Simulation summary

rock-salt LuBi (Fm-3m), r2SCAN structure | r2SCAN + spin-orbit coupling (remark: without dispersion, so weakly bound layers or chains may lie too far apart) | resistivity–mean free path product, constant-λ approximation: 56.8 ×10⁻¹⁶ Ω m²
RhSi (Pnma), randomly distributed O interstitials, N_defects/N_sites = 3.0/100 | r2SCAN on PBEsol geometries (remark: many defects may have changed form on relaxing) | approx. Si share of PDOS(E_F): 11 % | approx. Rh share of PDOS(E_F): 88 % | approx. O share of PDOS(E_F): 1 %
IrSi (Pnma), O migration by the interstitial mechanism, in the fastest direction, along [010], under 1 bar each of H2O and H2, as if the solution stayed dilute and no compound formed | RPBE + harmonic transition-state theory on rescaled r2SCAN geometries and vibrations (remark: not checked against measurements; one hop wasn't confirmed by a DFT saddle, so a barrier may be higher) | log10 P (permeability in atoms/m/s, T = 100 °C): -20.3 | log10 P (permeability in atoms/m/s, T = 400 °C): -2.4 | log10 P (permeability in atoms/m/s, T = 800 °C): 6.0
gas-phase reaction HCl + cyclo[OSiH2OSiH2OSiH2OSiH2] → HOSiH2OSiH2OSiH2OSiH2Cl, second reactant: a molecular model of a siloxane ring of four Si; surface modeled: silica | ωB97X-D3(BJ) | distance between the H and Cl atoms of the reacting bond in the first reactant: 1.28 angstrom | H–Cl Mayer bond order in the first reactant (reacting bond): 0.99 | second reactant's reacting Si–O bond length: 1.63 angstrom | BO_Mayer(Si–O) of the reacting bond in reactant 2: 1.12 | Si Hirshfeld charge (reaction site, second reactant): 0.5 e
clean m-HfO2(001), etch step HCl(g) → Cl (on 2 Hf) + H (on 1 O) (HCl splitting its H-Cl bond, starting over Hf and O), surface unit cell of 1.06 nm² | r2SCAN+rVV10 (remark: not checked against measurements; other bonds change too; the surface is metastable, as it has a lower form) | net energy change ΔE from infinitely separated reactants to the lowest-energy product structure found for the same dissociation (whether or not bonded as in the equation): -3.07 eV
SiBr(CH3)2(ads) on W(110) | rev-vdW-DF2 (remark: some starts fell apart, so it may be short-lived) | q_Bader(ads): -0.45 e | ΔWF on adsorption, 1.14 nm² per adsorbate: -0.38 eV | highest unscaled harmonic adsorbate frequency ω_max: 3016 1/cm
Si–O bond-breaking reaction between the F⁻ ion and Si(OH)3-OH under aqueous conditions, associative pathway, 3 additional explicit waters, etchant concentration 1 mol/L | ωB97M-V/SMD//B3LYP-D4 (remark: this method missed its lab check) | relative Gibbs energy of the pre-reactive complex (25 °C, separated reactants as zero): 11.5 kJ/mol | G(TS1) − G(separated reactants) for Si–F formation at 25 °C: 35.4 kJ/mol | free energy ΔG of the reaction intermediate referenced to infinitely separated reactants (adduct, 25 °C): 28.5 kJ/mol | Gibbs free energy of TS2 (Si–O bond cleavage with 2 H transfers) relative to the separated reactants at 25 °C: 75.6 kJ/mol | free energy of the product complex with respect to the isolated reactants at 25 °C: 24.7 kJ/mol
Al(CH3)2F(ads) → Al(CH3)2(ads) + F(ads) on IrAl(110) with mixed Al/Ir termination | rev-vdW-DF2 | transition-state Al–F bond length for the bond being broken: 3.44 angstrom | absolute value of the transition-state imaginary frequency, frozen slab: 27 1/cm | net adsorbate charge at the transition state from Bader analysis: 0.11 e | ZPE(TS) − ZPE(reactant state): -0.03 eV
gas-phase dissociative electron attachment e⁻ + CF3C≡CF → CF3CC + F⁻, parent molecule: tetrafluoropropyne | B2GP-PLYP-D3(BJ)//ωB97X-D3(BJ) (remark: not checked against measurements) | reaction threshold energy from thermochemistry at 0 K: 2.35 eV
sapphire (Al2O3), interstitial H paired with the O self-interstitial, charge 0, spin 1/2, about C1 symmetry, nucleus: H with 1 O at 1.00 Å, part of the defect, 2.29 Å from the atom with the most spin | HSE06 (remark: this charge is never the stable one) | smallest-magnitude principal value of the ¹H hyperfine tensor: 16.5 MHz | ¹H A-tensor principal component of second-largest magnitude: -27.9 MHz | strongest principal component of the ¹H hyperfine interaction: -50.8 MHz
AlMe2Cl adsorbed on bare TiN(100), coverage 0.86 per nm², intact | vdW-DF2 | closest bonding distance of adsorbate Cl to surface Ti: 2.65 angstrom
perovskite SrTiO3 with 1 Ga for Ti and 1 F for O in 8 formula units, lowest arrangement found, stress-free, space group Pm | r2SCAN+rVV10 (remark: not checked against measurements; its symmetry isn't settled) | O contribution to the valence band maximum: 0.98 | Ti character of the CBM: 0.96
VOCl3 + Al(CH3)3 → VO(CH3)Cl2 + Al(CH3)2Cl TS (ligand exchange, gas phase), singlet reaction channel | ωB97X-D3(BJ) | bond-forming Al···Cl distance: 3.25 angstrom | Mayer's bond order for the nascent aluminum-chlorine bond: 0.05
gas-phase protolysis MoH2Cp2 + HI → MoH2CpI + CpH | ωB97M-V//ωB97X-D3(BJ) (remark: this method missed its lab check on transition metals' reaction enthalpies) | 298 K reaction enthalpy: 134.4 kJ/mol | Gibbs free energy of reaction at 100 °C and 1 bar: 113.6 kJ/mol | Gibbs free energy of reaction at 200 °C and 1 bar: 108.4 kJ/mol | Gibbs free energy of reaction at 300 °C and 1 bar: 103.4 kJ/mol | Gibbs free energy of reaction at 400 °C and 1 bar: 98.6 kJ/mol
zincblende SiGe, Si vacancy paired with interstitial H, an ordered alloy, charge -2, spin 1/2, about Cs symmetry, nucleus: Ge with 3 Si at 2.41 to 2.47 Å and 1 H at 2.69 Å, with the most spin, mean of 2 alike | HSE06 | net unpaired spin inside the atomic Voronoi polyhedron: 0.201 electrons | spin-up minus spin-down s occupation in the atom's PAW sphere: 0.054 electrons | p-orbital spin population in the atom's PAW sphere: 0.084 electrons
amorphous TiO2 with 4.1 OH per nm², reaction O-H* + MoCp2H2 → O-MoH2(C5H5)* + CpH (MoCp2H2 = bis(cyclopentadienyl)dihydridomolybdenum), 1.46 nm² cell | r2SCAN+rVV10 (remark: one patch of a glass that a learned potential made) | Mo–O bond length of the newly formed bond in the product: 1.95 angstrom
amorphous In-Ga-Zn oxide (In:Ga:Zn = 10:1:1), O atom (neighbours Ga at 1.87 Å (which has 4 O), In at 2.11 Å (4 O), In at 2.15 Å (5 O); 2.5 Å from the defect) at an O vacancy (charge 0; the missing O was bonded to 3 In; nearest metals In at 1.8 Å, In at 2.3 Å, In at 2.3 Å, In at 3.1 Å and In at 3.6 Å) | LAK ΔSCF on r2SCAN geometries (remark: not checked against measurements; a learned potential made the glass; it may ionize in a larger cell) | O 1s XPS binding energy shift vs. the mean over O atoms in the defect-free film: 0.35 eV
CH2OH* → CHOH* + H* on the Al-terminated Al3Ti(110) surface | rev-vdW-DF2 | transition-state C–H bond length for the bond being broken: 1.72 angstrom | absolute value of the transition-state imaginary frequency, frozen slab: 726 1/cm | net adsorbate charge at the transition state from Bader analysis: -1.82 e | ZPE(TS) − ZPE(reactant state): -0.20 eV
gaseous MoCp(NH2)2, name: diamido(cyclopentadienyl)molybdenum | ωB97M-V//ωB97X-D3(BJ) (remark: a ground state's spin is unsure) | E(cation, optimized) − E(cation, neutral geometry): -0.42 eV | anion relaxation energy (E_relaxed − E_neutral geometry): -0.07 eV
gaseous GeHEt2⁻, singlet, anion of: diethylhydridogermanium | ωB97X-D3(BJ) | charge on the Ge atom from Hirshfeld population analysis (HPA): -0.22 e | charge from Hirshfeld population analysis on the lone H bound to the central Ge: -0.16 e | Hirshfeld charge q(Et) of each ethyl ligand: -0.31 e
gas-phase reaction SiCl3OC(CH3)(CHC(CH3)(O)) → SiCl3OC(CH3)(CHCO) + CH3 | a collision-limit estimate on ωB97M-V//PBE0-D3(BJ) with Lindemann falloff (remark: not checked against measurements) | log k upper limit (base 10, k in s⁻¹) at 300 °C and 100 Pa N2: -14.5
diffusion of the Co self-interstitial along the Σ5 (310)[001] symmetric tilt grain boundary in fluorite CoSi2 | PBEsol (remark: not checked against measurements) | defect formation energy at the boundary minus that of the same defect in bulk CoSi2: -0.13 eV
barium-doped ZrO2 in the polar Pca2_1 phase, Ba on 3.12% of cation sites with compensating V_O on 1.56% of O sites, epitaxially strained to the (001) plane of the polar phase at +3% biaxial strain, in its own lowest-energy orientation, single Zr31BaO63 SQS | LDA (remark: not checked against measurements) | ΔE relative to the polar Pca2_1 film: -24.6 meV per formula unit
OH-terminated amorphous SiO2 (4.1 OH nm⁻²), reaction [C4H12NSi]* + Mo(CO)6 → [C4H12NSi]Mo(CO)5* + CO at a full inhibitor layer of bis(dimethylamino)dimethylsilane (bound by SiMe2(NMe2)2 + H* → SiC4H12N* + C2H7N; 2.1 per nm²), 1.45 nm² surface unit cell | r2SCAN+rVV10 (remark: one patch of a glass that a learned potential made; the slab has a lower form) | Bader charge on the reacting N atom in the transition state: -1.46 e | Bader charge on the reacting Mo atom in the transition state: 1.44 e | Bader charge on the reacting C atom in the transition state: 1.11 e